titanium orthosilicate [F-43m, #216], with the lattice vectors of GeSiO4 by DFT-PBE → electron effective mass 3.09 m_e
SnPbSSe [P3m1, #156] by rev-vdW-DF2 → electron effective mass 0.36 m_e
Sr2TiSnO6 [P4/mmm, #123], at 7.5 gigapascals by DFT (r2SCAN) (remark: doubtful) → electron effective mass 1.80 m_e
CsLuHf2O6 [Pmm2, #25] by DFT-PBE → electron effective mass 0.48 m_e
InGa3Al2P6 [Pm, #6] by WC (remark: doubtful) → electron effective mass 0.30 m_e
delafossite copper aluminum dioxide [R-3m, #166] by DFT (LDA) → electron effective mass 0.70 m_e
Al5Sb4Bi [R3m, #160] by DFT-PBEsol → electron effective mass 0.06 m_e
ordered MoSe1.75S0.25, nanosheet, strained +1% along both in-plane axes by MS2 → electron effective mass 0.50 m_e
ordered Hf0.5Zr0.5O2 [P-4m2, #115], +1.6% biaxial strain in (001), no Poisson relaxation by DFT-PBE → electron effective mass 0.86 m_e
K2Na2OI2 [I4/mmm] by DFT (r2SCAN) → electron effective mass 0.34 m_e
AlB7N8 [Cm] by r2SCAN+D3(BJ) → electron effective mass 1.47 m_e
TaSbO5 [Pm, #6] by DFT (r2SCAN) → electron effective mass 0.47 m_e